## thermal ALD of Al3Ti on Al-terminated Al3Ti(110) from TiCpCl3, then AlCl3, then H2, doses: 10 Pa for 2 s then 100 Pa for 10 s then 100 Pa for 10 s, with 5 s purges
a mean-field microkinetic model on optB88-vdW//rev-vdW-DF2 (worse than guessing on published processes) results
remark: this model missed its lab check; the model has no sink for the precursor's carbon, so any that stays limits growth; no growth of Al3Ti; that may be false, as this functional puts deposition too far uphill
net growth per cycle of aluminum at a deposition temperature of 100 °C: 0.00 atoms/nm²
net growth per cycle of titanium at a deposition temperature of 100 °C: 0.00 atoms/nm²

## thermal-mode ALD of RhAl, step 1 RhF6, step 2 AlH(CH3)2, on the RhAl(110) growth surface with both Al and Rh in the terminating layer, doses: 10 Pa for 2 s then 100 Pa for 10 s, with 5 s purges
a mean-field microkinetic model on RPBE//rev-vdW-DF2 (worse than guessing on published processes) results
remark: this model missed its lab check; saturation is unsure, as dense layers rebuild the surface; growth, with solid C favoured; the amount may depend on the film's assumed reach; the co-reactant alone keeps depositing its own metal
net growth per cycle of aluminum at a deposition temperature of 400 °C: 2.4 atoms/nm²
net growth per cycle of rhodium at a deposition temperature of 400 °C: 2.5 atoms/nm²

## thermal ALD of Al3Sc on Al/Sc-terminated Al3Sc(111) using Sc(acac)3 followed by Al(C2H5)3, doses: 10 Pa for 2 s then 100 Pa for 10 s, with 5 s purges, acac: acetylacetonate
a mean-field microkinetic model on optB88-vdW//rev-vdW-DF2 (worse than guessing on published processes) results
remark: this model missed its lab check; the model has no sink for the precursor's carbon, so any that stays limits growth; no growth of Al3Sc, with solid C favoured; that may be false, as this functional puts deposition too far uphill
net growth per cycle of aluminum at a deposition temperature of 200 °C: 0.00 atoms/nm²
net growth per cycle of scandium at a deposition temperature of 200 °C: 0.00 atoms/nm²

## thermal ALD growth of CoAl (Co(acac)2 → AlCl3 → H2) on CoAl(110) with Al/Co termination, doses: 10 Pa for 2 s then 100 Pa for 10 s then 100 Pa for 10 s, with 5 s purges, acac: acetylacetonate
a mean-field microkinetic model on RPBE//rev-vdW-DF2 (worse than guessing on published processes) results
remark: this model missed its lab check; the model has no sink for the precursor's carbon, so any that stays limits growth; no growth of CoAl; that may be false, as this functional puts deposition too far uphill
net growth per cycle of aluminum at a deposition temperature of 100 °C: 0.00 atoms/nm²
net growth per cycle of cobalt at a deposition temperature of 100 °C: 0.00 atoms/nm²
net growth per cycle of aluminum at a deposition temperature of 200 °C: 0.00 atoms/nm²
net growth per cycle of cobalt at a deposition temperature of 200 °C: 0.00 atoms/nm²
net growth per cycle of aluminum at a deposition temperature of 300 °C: 0.00 atoms/nm²
net growth per cycle of cobalt at a deposition temperature of 300 °C: 0.00 atoms/nm²